Relaxed structures from a DFT study of the reaction Si3H8* → SiH3SiHSiH3* + H* on Si-terminated NiSi2(111) precovered with 8.7 Cl per nm²

They can include metastable forms and reference structures, such as a clean host or a free molecule. Learned potentials proposed many of the starting structures, and made any amorphous part.

A slab (Cl10Ni36Si72), relaxed in rev-vdW-DF2 with the first 54 atoms held:
118
Lattice="11.5344 0 0 -5.7672 9.9891 0 0 0 32.5" pbc="T T F"
Si 0 2.22 6
Si 3.845 2.22 6
Si 7.69 2.22 6
Si -1.922 5.55 6
Si 1.922 5.55 6
Si 5.767 5.55 6
Si -3.845 8.879 6
Si 0 8.879 6
Si 3.845 8.879 6
Ni 1.922 1.11 6.785
Ni 5.767 1.11 6.785
Ni 9.612 1.11 6.785
Ni 0 4.44 6.785
Ni 3.845 4.44 6.785
Ni 7.69 4.44 6.785
Ni -1.922 7.769 6.785
Ni 1.922 7.769 6.785
Ni 5.767 7.769 6.785
Si 0 0 7.57
Si 3.845 0 7.57
Si 7.69 0 7.57
Si -1.922 3.33 7.57
Si 1.922 3.33 7.57
Si 5.767 3.33 7.57
Si -3.845 6.659 7.57
Si 0 6.659 7.57
Si 3.845 6.659 7.57
Si 1.922 1.11 9.139
Si 5.767 1.11 9.139
Si 9.612 1.11 9.139
Si 0 4.44 9.139
Si 3.845 4.44 9.139
Si 7.69 4.44 9.139
Si -1.922 7.769 9.139
Si 1.922 7.769 9.139
Si 5.767 7.769 9.139
Ni 0 0 9.924
Ni 3.845 0 9.924
Ni 7.69 0 9.924
Ni -1.922 3.33 9.924
Ni 1.922 3.33 9.924
Ni 5.767 3.33 9.924
Ni -3.845 6.659 9.924
Ni 0 6.659 9.924
Ni 3.845 6.659 9.924
Si 0 2.22 10.709
Si 3.845 2.22 10.709
Si 7.69 2.22 10.709
Si -1.922 5.55 10.709
Si 1.922 5.55 10.709
Si 5.767 5.55 10.709
Si -3.845 8.879 10.709
Si 0 8.879 10.709
Si 3.845 8.879 10.709
Si -1.893 3.307 12.292
Si 1.947 3.311 12.315
Si 5.787 3.307 12.292
Si -3.821 6.642 12.3
Si 0.029 6.653 12.297
Si 3.868 6.651 12.295
Si -5.744 9.962 12.3
Si -1.895 9.963 12.302
Si 1.946 9.975 12.278
Ni 0.017 2.183 13.044
Ni 3.88 2.182 13.044
Ni 7.716 2.205 12.989
Ni -1.894 5.536 13.033
Ni 5.792 5.535 13.032
Ni -3.818 8.85 13.036
Ni 0.041 8.869 13.04
Ni 3.856 8.868 13.035
Ni 1.948 5.559 13.06
Si 1.948 1.076 13.833
Si 0.022 4.412 13.786
Si 3.875 4.412 13.789
Si 7.716 4.413 13.825
Si -1.877 7.763 13.823
Si 5.772 7.763 13.824
Si 5.814 1.086 13.889
Si 9.62 1.084 13.887
Si 1.952 7.771 13.923
Si 7.731 2.209 15.362
Si 0.014 2.124 15.526
Si 3.918 2.126 15.529
Si -1.888 5.487 15.49
Si 1.968 5.461 15.526
Si 5.821 5.486 15.488
Si -3.8 8.811 15.524
Si 0.08 8.858 15.492
Si 3.85 8.855 15.487
Ni 0.036 4.344 16.017
Ni 3.9 4.345 16.019
Ni 1.967 1.032 16.078
Ni 7.734 4.382 16.087
Ni -1.863 7.723 16.059
Ni 5.797 7.723 16.058
Ni 5.888 1.085 16.177
Ni 9.58 1.081 16.174
Ni 1.97 7.631 16.2
Si 1.967 3.246 16.916
Si -0.028 6.519 16.92
Si 3.968 6.517 16.929
Si -1.884 3.297 16.99
Si 5.815 3.303 16.998
Si -3.803 6.607 16.963
Si -1.848 9.935 16.99
Si 5.777 9.932 16.991
Si 7.734 0.675 17.59
Cl 1.964 8.622 18.258
Cl 1.967 3.3 18.982
Cl -1.564 3.507 19.02
Cl 5.505 3.513 19.03
Cl -0.12 6.434 18.989
Cl 4.055 6.439 19
Cl -3.797 6.656 19.032
Cl -1.84 9.91 19.063
Cl 5.774 9.91 19.065
Cl 7.737 1.336 19.563
